Simulation summary

HSE06 gives oxygen interstitial in melt-quenched amorphous InGaZnO₄ (3 K/ps) (at a site where it rests at charge 0 as a peroxide ion, with O bonded to Ga at 2.01 Å, In at 2.19 Å, In at 2.30 Å, and O bonded to Zn at 1.96 Å, In at 2.42 Å) (remark: a learned potential made the glass; not checked against measurements, and a related check on crystals missed; a single hole may be bound too weakly; one site in one model) an effective U of the defect of -0.41 eV.
r2SCAN+rVV10 gives the band of the bend of CH bonded to two C and Ir (mixed with the rock of CH2 bonded to two C; the 7th highest in wavenumber of 8 such; one mode per cell) at the reacting site after the step O-H* + Ir(EtCp)(cod) → O-Ir(cod)* + EtCpH (cod = 1,5-cyclooctadiene) on α-cristobalite SiO₂(101) slab bearing 4.9 single silanols (≡Si-OH) per square nanometer of surface (1.6 nm² cell) (remark: such values missed their lab check in r2SCAN+rVV10; the product may have lower forms) a harmonic vibrational wavenumber ν̃ of 909 cm-1.
r²SCAN predicts that the point defect Arᵢ in trigonal Ta₂N (#162) (another low site, Ar next to 6 Ta and 8 N, 2.16 Å from the nearest ideal Ta site) (remark: not checked against measurements; the lowest interstitial has a host atom off its site, which may take a high barrier to reach) has a ΔE vs. r2SCAN ground-state site (Ar coordinated by 6 Ta + 6 N, off-site host Ta), excl. ZPE of 0.21 eV.
RPBE predicts that volume diffusion of H in fcc Ir (remark: the same calculation in r2SCAN missed its lab check) has an activation energy for diffusion (including any defect formation energy) of 0.31 eV.
rev-vdW-DF2 predicts that the reaction SiH₃N(CH₃)₂* → N(CH₃)₂* + SiH₃* on Si-terminated TaSi₂(101̄2) whose surface already holds 7.9 CH₃O per nm² (1.53 nm² cell) (remark: this method missed its lab check on clean surfaces' barriers; the layer has a lower arrangement that the search missed; the surface itself rearranges; counts from the reactant's rearranged layer; the top may be too high, as its layer is in a higher form than the reactant's; the search may have missed a lower arrangement of the layer; may include a further rebuilding of the surface; only an estimate, as no saddle converged; it binds differently on the clean surface) has an ETS(covered) − ETS(clean), both relative to the gas phase of 2.34 eV.
LAK ΔSCF on r2SCAN geometries gives an In atom (neighbours O at 2.12, 2.15, 2.15, 2.18 and 2.34 Å; nearest metal Zn at 2.99 Å) in amorphous 5:1:6 indium-gallium-zinc oxide (defect-free, quenched sample 6) (remark: not checked against measurements; a learned potential made the glass) a ΔEB(In 3d) with respect to the pristine-film In average of -0.04 eV.
r2SCAN+rVV10 on r2SCAN geometries gives an extra Ni atom in OSG (SiCOH) in which one quarter of the bridges are CH₂ (charge 0, mean over cells' lowest sites) (remark: not checked against measurements; the glass is a bond-switching model) a solution energy referenced to bulk Ni of 2.81 eV and an E_sol (ref. free Ni atom) of -2.04 eV.
r2SCAN on HSE06 geometries predicts that the point defect Y_Zr in ordered Hf₀.₅Zr₀.₅O₂ (#7) (polar orthorhombic phase, Hf and Zr in alternate (001) planes, charge +1, spin 1, about C1 symmetry, nucleus: O with 2 Hf at 2.11 to 2.15 Å, 1 O at 2.34 Å and 1 Y at 2.39 Å, 2.95 Å from the atom with the most spin) (remark: a lower, rearranged state exists; in a test radical the isotropic part was over 25% off the all-electron value) has an a_iso(¹⁷O) of -39.1 MHz and an A_dip(¹⁷O) (A∥ = A_iso + 2A_dip) of -42.9 MHz.
RPBE on r2SCAN geometries predicts that osmium impurity atoms dissolved in cubic RuSi (#221) (rich limits set by the pure elements or spontaneous vacancies, ignoring other compounds) (remark: the same calculation in r2SCAN missed its lab check; this route is in doubt) has an equilibrium activation energy for diffusion by the Ru vacancy mechanism, relative to its most stable site (Ru-rich limit) of 5.28 eV and an equilibrium activation energy for diffusion by the Ru vacancy mechanism, relative to its most stable site (Si-rich limit) of 4.81 eV.
r2SCAN+rVV10 gives HNMe2 adsorbed on hydroxylated tetragonal SrTiO3(001), SrO-ended, with 3.3 OH that bridge two Sr and 3.3 lattice OH per nm² (coverage 0.83 per nm², intact) (remark: the real surface's reconstruction is left out; the surface is metastable, as it has a lower form) a closest bonding distance of adsorbate N to surface Sr of 2.79 Å, a shortest N-H···O hydrogen bond length, from adsorbate H to acceptor O of 1.95 Å and a largest change in d(N–H) from the free to the adsorbed molecule of 0.016 Å.
RPBE//rev-vdW-DF2 predicts that MoH2Cp2 adsorbed on Mo(111) (remark: the same calculation in rev-vdW-DF2 missed its lab check; an adsorbate's ring lies on the surface, and has nearly left its metal; some starts fell apart, so it may be short-lived) has an adsorbate binding energy (negative = attractive) of -2.78 eV and a formation energy w.r.t. Mo(s) + CH₄(g) + H₂(g) of 10.34 eV.
r2SCAN ΔSCF gives In on Zn's site next to a vacancy of Se in zinc-blende ZnSe (F-43m) (charge +1, atom: Se with 3 Zn at 2.43 to 2.47 Å and 1 In at 2.84 Å, 2.8 Å from the defect) (remark: such values missed their lab check, which had only other elements) a Se 3d BE shift vs. pristine crystal of 0.05 eV, an initial-state component of the selenium 3d XPS chemical shift, referenced to the defect-free host of 0.14 eV and a core-hole screening component of the selenium 3d XPS chemical shift vs. the defect-free crystal of -0.09 eV.
PBEsol ΔSCF on r2SCAN+rVV10 geometries predicts that a Cl atom (in Cl2P; bonded to P, and to Ti of the surface; one of 2 alike) of reacted PCl3 (split into Cl2P (on Ti) and Cl (on Ti)) on bare TiN(100) (coverage 0.86 per nm²) (remark: not checked against measurements; other products may be lower) has a ΔBE(Cl 2p3/2) vs. Cl bonded to P in PCl₃(g) (adsorbate-free surface work function Φ added) of -3.97 eV.
r2SCAN on HSE06 geometries gives the O_P–Si_In center in zinc-blende InP (charge +1, spin 1/2, about Cs symmetry, nucleus: In with 4 P at 2.55 to 2.57 Å, 4.16 Å from the atom with the most spin, mean of 2 alike) (remark: this charge is never the stable one; the isotropic part lacks core polarization; in a test radical the isotropic part was over 25% off the all-electron value) a ¹¹⁵In isotropic hyperfine constant of 92.3 MHz and a b(¹¹⁵In) (A∥ = a + 2b) of 5.71 MHz.
rev-vdW-DF2 predicts that H₂ adsorbed on (112)-oriented, Si-terminated tetragonal MoSi₂ after prior adsorption of 8.1 Cl atoms/nm² (1.24 nm² cell) (remark: the surface itself rearranges; the layer rearranges into a lower form than its reference; may include a further rebuilding of the surface) has a net charge of the adsorbed species by Bader analysis of 0.00 e, an adsorption-induced work function change of 0.01 eV and a largest harmonic frequency of the adsorbed species of 4281 cm-1.
r2SCAN+rVV10//rev-vdW-DF2 gives the reaction Co(tmeda)Cl2* → CoCl2* + tmeda* on Co/Si-terminated CoSi(100) precovered with 14.1 Si per nm² (1.56 nm² cell, tmeda: tetramethylethylenediamine) (remark: the same calculation in rev-vdW-DF2 missed its lab check on clean surfaces' barriers; the surface itself rearranges; an adsorbed state may be short-lived; a lower path, on which other bonds change too, may exist; only an estimate, as no saddle converged; the slab's lower magnetic state isn't used; further bonds break past the saddle) an Ea from the adsorbed reactant of 1.08 eV.
rev-vdW-DF2 predicts that S diffusion along the coincidence interface of Cu(111) with two sheets of 2H-MoS2 (matched at 19:12 surface cells, rotated by 6.6°, MoS2 strained by -0.2% and -0.2%) (remark: the same calculation in r2SCAN missed its lab check; an idealized interface) has a [1̄01] diffusion activation energy, migration plus any defect formation of 0.90 eV, a [12̄1] diffusion activation energy, migration plus any defect formation of 0.90 eV, an activation energy in the easiest direction minus the bulk value of -0.53 eV and a difference between grain-boundary and bulk activation energies plus segregation energy (lowest-barrier direction) of -1.40 eV.
r2SCAN-D4/SMD//B3LYP-D4 gives the acid hydrolysis of the Si-O bond in Si(OH)₃-OH by aqueous H₃O⁺ (4 further explicit waters, etchant at 1 mol/L, associative path) (remark: this method missed its lab check; the change with temperature is unreliable; probably too high, as the hydronium must stay beside the bond) a log10 of the pseudo-first-order Eyring rate constant per bond in s⁻¹ at 80 °C and 1 mol/L etchant of 2.2 and a log10 of the pseudo-first-order Eyring rate constant per bond in s⁻¹ at 160 °C and 1 mol/L etchant of 2.2.
PBE0-D3(BJ)/SMD//B3LYP-D4 predicts that Si-Ge bond breaking by HF(aq) in SiGe modeled as a SiH₂(GeH₃)-GeH₃ cluster (4 further explicit waters, etchant at 1 mol/L, associative path) (remark: this method missed its lab check; in ωB97M-V/SMD it lies below a neighboring minimum, so is no barrier from that side) has a ΔG(isolated reactants → transition state 2) for cleavage of the Si–Ge bond at 25 °C of 93.0 kJ/mol and a Gibbs free energy of TS3 (H transfer) relative to the separated reactants at 25 °C of 94.9 kJ/mol.
r²SCAN predicts that the point defect Ag_Ga in cubic GaP (in its lowest form at each charge) (remark: not checked against measurements) has a transition level ε(-/2-) measured from the VBM of 0.68 eV, a ∂(ε(-1/-2) − E_VBM)/∂P of 6 meV/GPa and a pressure dependence of the (-1/-2) level depth below EC, d(EC − ET)/dP of -25 meV/GPa.
PBE0-D3(BJ)/SMD//B3LYP-D4 predicts that the aqueous cleavage of the Si-Ge bond of SiF3-Ge(SiH3)3 (a cluster model of SiGe) by HF (3 further explicit waters, etchant at 1 mol/L, associative path) (remark: this method missed its lab check; the change with temperature is unreliable; B3LYP-D4 and ωB97M-V disagree, so the saddle may be misplaced; ωB97M-V's barriers for Ge and SiGe are far above those from measured etch rates) has a log10 of the pseudo-first-order Eyring rate constant per bond in s⁻¹ at 80 °C and 1 mol/L etchant of 1.8.
HSE06 gives the Be_Ga–In_Ga center in beta-Ga₂O₃ (#12) (charge 0, spin 1/2, on the Ga site with 4 O at a mean 1.84 Å and the Ga site with 6 O at a mean 2.00 Å, about C1 symmetry, nucleus: Ga with 6 O at 1.91 to 2.10 Å, 2.1 Å from the atom with the most spin) (remark: the isotropic part lacks core polarization) a principal value of A(⁶⁹Ga) closest to zero of -42.8 MHz, a ⁶⁹Ga principal hyperfine coupling constant (second largest in magnitude) of -43.4 MHz and a principal value of A(⁶⁹Ga) with the greatest magnitude of -44.7 MHz.
r²SCAN gives diffusion of the pair of substitutional Sn and a vacancy on Cu sites along the (211) twin boundary in θ-CuAl2 (remark: not checked against measurements; the defect's lowest form includes an antisite, and might come apart) an energy change on moving the defect from bulk CuAl₂ to the boundary (negative if energetically favourable) of -0.65 eV.
r2SCAN+rVV10 gives one H2O molecule in MgSiO₃ in the amorphous state (at one cell's bottleneck, centred 1.51 Å from the nearest atom of the undisturbed glass, closest contact H to O 1.69 Å, at the transition state) (remark: a learned potential made the glass; for the intact gas, which may also react with the glass; the gas reacts beyond the saddle; one of the path's saddles is unconfirmed, so the barrier may be too low; a lower path may be missing; the top is approximate, as no saddle converged) a highest harmonic frequency of the guest (host atoms fixed) of 3430 cm-1, a rigid-host harmonic frequency ω of guest mode 2 (in descending order of frequency) of 3120 cm-1, a guest harm. vib. freq. (3rd highest, glass fixed) of 1600 cm-1, a 4th highest guest harmonic frequency in the frozen-host approximation of 1170 cm-1, a 5th highest guest harmonic frequency in the frozen-host approximation of 960 cm-1 and a 6th highest guest harmonic frequency in the frozen-host approximation of 520 cm-1.